Simulation summary

According to DFT (r2SCAN), Mg3Rh4Al (space group Im-3m) has a volume of 14.2 Å³ per atom. At the DFT (r2SCAN) level, CuMg2InSe4 (110) (space group Pmn2_1) shows an ionization energy of 5.32 eV. At the r2SCAN, with independent particles level, Y2Ir2O7 (yttrium iridate) (space group Fd-3m) shows a film's extinction coefficient k at 365 nm of 0.37 and a film's refractive index n at 365 nm of 2.98. At the DFT (r2SCAN) level, In2Ge2O7 (space group Fd-3m) shows a magnetic moment of 0.00 μB per atom.